First-principles data

When ordered Ba0.75Ca0.25Se [P4/mmm] is calculated with PET-OMat-S (machine-learned potential), the average volume per atom is 35 Å³/atom.
We ran HSE on CuAlSe2 [P4_2/m] (+2.25% equibiaxial strain in (001), other strain components zero) (remark: without LO-TO splitting) and found that its maximum zone-center phonon frequency (no LO-TO splitting) is 440 1/cm.
When W2TiSiC4 [P3m1] (-1% biaxial strain in the (0001) plane) is calculated with r²SCAN (remark: without LO-TO splitting), the maximum zone-center phonon frequency (no LO-TO splitting) is 757 1/cm.
When Cd3HgS2Se2 [R3m] ((10-10)-plane biaxial strain: +1%) is calculated with Stillinger-Weber (force field), the average volume per atom is 27 Å³/atom.